Simulation summary

At the DFT (r2SCAN) level, Pt₄Cu₄Be₈H in #123 (no spin) shows a volume of 10.1 Å³ per atom.
According to DFT (r2SCAN), BeGaAl₂GeN₅ in #36 has an energy of formation of -1.06 eV per atom.
According to DFT (r2SCAN), a (001)-oriented Ni₅Pt₃ surface in #65 has a surface energy of 2.28 J/m².
According to hybrid DFT (HSE06), MgPdSe₂ in #131 has a calculated least direct gap of 2.04 eV and a calculated band gap with spin-orbit coupling of 1.18 eV.
According to DFT (r2SCAN), MgAl2Ge2N4 in P-3m1 has a shear modulus of 43 GPa and a Young's modulus of 104 GPa.
At the DFT (r2SCAN) level, GaTeI in Pnnm shows an energy of formation of -0.51 eV per atom.
According to DFT (r2SCAN), Mg₃TeO₆ in #146 has an energy of formation of -2.33 eV per atom.
According to DFT (r2SCAN), a (110)-oriented HfZrRu₂ surface in #225 has a work function of 4.27 eV.
According to r²SCAN+rVV10, BaZrSeS₂ in #127 has a calculated band gap of 0.90 eV.
At the DFT (r2SCAN) level, CoNiPt₂ in #123 shows a shear modulus of 105 GPa and a Young's modulus of 272 GPa.
According to hybrid DFT (HSE06), Y₂₀Hf₉N₃₂ in #155 has an energy of formation of -1.75 eV per atom.
According to DFT (r2SCAN), Fe3Co2 in R-3m has a mean energy of a set of vacancies of 2.13 eV.